gaseous SbMe2Ph (name: dimethyl(phenyl)antimony) was studied in binary-encounter-Bethe (BEB) theory on G0W0 levels//ωB97X-D3(BJ) (remark: not checked against measurements), where its electron energy at the peak of the ionization cross section equals 66 eV.
gaseous GeF3(OH) (name: trifluoro(hydroxy)germane) was studied in binary-encounter-Bethe (BEB) theory on G0W0 levels//ωB97X-D3(BJ) (remark: not checked against measurements), where its electron energy at the peak of the ionization cross section equals 108 eV.
gaseous Si(iPr)3 (name: triisopropylsilicon) was studied in binary-encounter-Bethe (BEB) theory on G0W0 levels//ωB97X-D3(BJ) (remark: not checked against measurements), where its electron energy at the peak of the ionization cross section equals 69 eV.
gaseous PI (name: phosphorus monoiodide) was studied in binary-encounter-Bethe (BEB) theory on G0W0 levels//ωB97X-D3(BJ) (remark: not checked against measurements), where its electron energy at the peak of the ionization cross section equals 52 eV.